Calculated properties

Within PET-OMAD-S (machine-learned potential), La2Cu2PbSn (space group P-6m2) (+1.6% biaxial strain in the (0001) plane) (remark: doubtful: it relaxed to a cell whose proportions differ from the given one's by over 8%) is found to have a strain energy E_s of 4.943 meV/atom and a direction-averaged in-plane stress σ_ip (positive for tension) of 2.021 GPa.

C6H7N3O3 (space group P2_1/c) (+1.6% biaxial strain parallel to (001), zero out-of-plane strain) was studied in PET-OMat-S+D3(BJ) (machine-learned potential), where its strain energy E_s equals 0.772 meV/atom and its direction-averaged in-plane stress σ_ip (positive for tension) equals 0.802 GPa.

Within r²SCAN+D3(BJ), ZrSPo (space group Pnma) (+2% uniaxial strain along [100]) is found to have a strain energy E_s of 2.879 meV/atom and an applied uniaxial stress (σ > 0 for tension) of 1.591 GPa.

Within DFT (PBEsol), IrPtGe2Si2 (space group R-3m) (+2.4% biaxial strain in the (0001) plane, other dimensions held) (remark: doubtful) is found to have a strain energy E_s of 19.12 meV/atom.

hexagonal molybdenum disilicide (under biaxial strain of +1.6% in the (10-10) plane) was studied in DFT (LDA), where its strain energy E_s equals 10.49 meV/atom and its direction-averaged in-plane stress σ_ip (positive for tension) equals 7.921 GPa.

Cd3SSe2 (space group P3m1) (+2.4% uniaxial strain along [0001]) was studied in SevenNet-l3i5+D3(BJ) (machine-learned potential), where its strain energy E_s equals 2.728 meV/atom and its applied uniaxial stress (σ > 0 for tension) equals 1.354 GPa.

Within MACE-MPA-0 (machine-learned potential), RuTa5 (space group C2/m) (under biaxial strain of -1% in the (001) plane) is found to have a strain energy E_s of 4.186 meV/atom and a direction-averaged in-plane stress σ_ip (positive for tension) of -3.932 GPa.

Within MACE-MPA-0 (machine-learned potential), Ni2Co2Fe (space group R3m) (+1.5% biaxial strain parallel to (0001), zero out-of-plane strain) is found to have a strain energy E_s of 6.530 meV/atom and a direction-averaged in-plane stress σ_ip (positive for tension) of 5.982 GPa.

Ni2Cu2Al3 (space group I4mm) (-1.2% biaxial strain in the (001) plane) was studied in PET-MAD-S 1.6 (machine-learned potential), where its strain energy E_s equals 1.536 meV/atom and its direction-averaged in-plane stress σ_ip (positive for tension) equals -1.677 GPa.

Pt7Co (space group I4/mmm) (under biaxial strain of +1.6% in the (001) plane) was studied in SevenNet-0 (machine-learned potential), where its strain energy E_s equals 2.979 meV/atom and its direction-averaged in-plane stress σ_ip (positive for tension) equals 1.802 GPa.

Within r²SCAN+rVV10, tin telluride (space group Pnma) ([010]–[001] shear strain: +5.4%) is found to have a strain energy E_s of 9.870 meV/atom and a shear stress τ of 1.803 GPa.

TlSrO6I (space group P312) (-3% [1-100] uniaxial strain, lateral dimensions fixed) was studied in PET-OMAD-S+D3(BJ) (machine-learned potential), where its strain energy E_s equals 7.356 meV/atom and its applied uniaxial stress (σ > 0 for tension) equals -5.175 GPa.

Within rVV10, C14H4S12 (space group P-1) (ε_[010] = +2%, uniaxial) is found to have a strain energy E_s of 0.456 meV/atom and an applied uniaxial stress (σ > 0 for tension) of 0.421 GPa.

Cr3Si-type trimolybdenum silicide (ε_[001] = -1.5%, uniaxial) was studied in DFT (r2SCAN), where its strain energy E_s equals 4.760 meV/atom and its applied uniaxial stress (σ > 0 for tension) equals -6.919 GPa.

ZnCaSr4 (space group P4/mmm) (under biaxial strain of -2.4% in the (001) plane) was studied in PET-MAD-S 1.6 (machine-learned potential), where its strain energy E_s equals 4.370 meV/atom and its direction-averaged in-plane stress σ_ip (positive for tension) equals -0.675 GPa.

V3CuO8 (space group C2/m) (under biaxial strain of -1% in the (010) plane) was studied in SevenNet-l3i5 (machine-learned potential), where its strain energy E_s equals 0.531 meV/atom and its direction-averaged in-plane stress σ_ip (positive for tension) equals -0.695 GPa.

Within DFT (LDA), Ga2NSb (space group P3m1) ([1-100]–[0001] shear strain: +1.5%) (remark: doubtful) is found to have a strain energy E_s of 0.260 meV/atom.

Mg2Pb4Se5Te (space group P-3m1) (under biaxial strain of +2.4% in the (11-20) plane) was studied in DFT (PBEsol), where its strain energy E_s equals 8.737 meV/atom and its direction-averaged in-plane stress σ_ip (positive for tension) equals 2.112 GPa.

Within PET-OMat-S (machine-learned potential), Sr2VGeO6 (space group Fm-3m) (+2.25% shear strain between [001] and [110]) is found to have a strain energy E_s of 1.680 meV/atom and a shear stress τ of 2.430 GPa.

Zn3Hg3S4Se2 (space group P3m1) (ε_[11-20] = +1.5%, uniaxial) was studied in PET-OMat-S+D3(BJ) (machine-learned potential), where its strain energy E_s equals 0.843 meV/atom and its applied uniaxial stress (σ > 0 for tension) equals 0.756 GPa.

AlFeCo2 (space group Fm-3m) (under biaxial strain of +0.8% in the (110) plane) was studied in PET-OMat-S (machine-learned potential), where its strain energy E_s equals 1.799 meV/atom and its direction-averaged in-plane stress σ_ip (positive for tension) equals 3.082 GPa.

Fe2PtAu3Ir2 (space group Pmmm) (+1.6% biaxial strain in the (010) plane) was studied in MACE-MPA-0 (machine-learned potential), where its strain energy E_s equals 4.499 meV/atom and its direction-averaged in-plane stress σ_ip (positive for tension) equals 2.756 GPa.

Within SevenNet-l3i5 (machine-learned potential), Ti2Tl3 (space group Fdd2) (+3.6% shear strain between [001] and [010]) is found to have a strain energy E_s of 1.377 meV/atom and a shear stress τ of 0.561 GPa.

TiIr (space group P4/mmm) (-2.4% uniaxial strain along [001], other dimensions held) was studied in HSE12s+SOC (remark: doubtful), where its strain energy E_s equals 11.08 meV/atom.